DFT results

Q: What does DD-RSH-CAM give for Pt substituting for Ge in α-germanium monoselenide (remark: a further charge may be stable)?
A: The highest stable charge is 0.00 e and the lowest stable charge is -2 e.